First-principles data

r2SCAN+SOC gives MgMoO4 (space group I41/amd, tetragonal) a spin-orbit-induced spin splitting in the valence band of 0.00 meV, a k-linear spin-splitting coefficient of the valence band of 0.00 eV Å, a spin splitting ΔCB of 0.00 meV and a conduction band spin splitting parameter αc of 0.00 eV Å.

r2SCAN+SOC gives AgPd(BF4)F2 (space group P1) a spin-orbit-induced spin splitting in the valence band of 170 meV and a spin splitting ΔCB of 6 meV.

r2SCAN+SOC predicts that Ca2MgO6W (space group P21/c, monoclinic) has a spin-orbit-induced spin splitting in the valence band of 0.00 meV, a k-linear spin-splitting coefficient of the valence band of 0.00 eV Å, a spin splitting ΔCB of 0.00 meV and a conduction band spin splitting parameter αc of 0.00 eV Å.

r2SCAN+SOC gives orthorhombic H2Yb a spin-orbit-induced spin splitting in the valence band of 0.00 meV, a k-linear spin-splitting coefficient of the valence band of 0.00 eV Å, a spin splitting ΔCB of 0.00 meV and a conduction band spin splitting parameter αc of 0.00 eV Å.

r2SCAN+SOC predicts that AsNaO4Zn (space group P63, hexagonal) has a spin-orbit-induced spin splitting in the valence band of 8 meV, a k-linear spin-splitting coefficient of the valence band of 0.08 eV Å and a spin splitting ΔCB of 0.00 meV.

r2SCAN+SOC gives BiCl6PbTl (space group P-31c, trigonal) a spin-orbit-induced spin splitting in the valence band of 0.00 meV, a k-linear spin-splitting coefficient of the valence band of 0.00 eV Å, a spin splitting ΔCB of 0.00 meV and a conduction band spin splitting parameter αc of 0.00 eV Å.

r2SCAN+SOC predicts that Ba2AgBiO6 (space group C2/m) has a spin-orbit-induced spin splitting in the valence band of 0.00 meV, a k-linear spin-splitting coefficient of the valence band of 0.00 eV Å, a spin splitting ΔCB of 0.00 meV and a conduction band spin splitting parameter αc of 0.00 eV Å.

r2SCAN+SOC gives In2Se3 (space group I41/amd, tetragonal) a spin-orbit-induced spin splitting in the valence band of 0.00 meV, a k-linear spin-splitting coefficient of the valence band of 0.00 eV Å, a spin splitting ΔCB of 0.00 meV and a conduction band spin splitting parameter αc of 0.00 eV Å.

r2SCAN+SOC gives Cl6INb3Te (space group P3m1, trigonal) a spin-orbit-induced spin splitting in the valence band of 7 meV, a k-linear spin-splitting coefficient of the valence band of 0.08 eV Å and a spin splitting ΔCB of 0.00 meV.

r2SCAN+SOC gives O6SiSrTe (space group P-31c, trigonal) a spin-orbit-induced spin splitting in the valence band of 0.00 meV, a k-linear spin-splitting coefficient of the valence band of 0.00 eV Å, a spin splitting ΔCB of 0.00 meV and a conduction band spin splitting parameter αc of 0.00 eV Å.

r2SCAN+SOC predicts that InS4ScZn (space group Imma, orthorhombic) has a spin-orbit-induced spin splitting in the valence band of 0.00 meV, a k-linear spin-splitting coefficient of the valence band of 0.00 eV Å, a spin splitting ΔCB of 0.00 meV and a conduction band spin splitting parameter αc of 0.00 eV Å.

r2SCAN+SOC predicts that C16H16FNO3 (space group P21, monoclinic) has a spin-orbit-induced spin splitting in the valence band of 0.00 meV and a spin splitting ΔCB of 0.00 meV.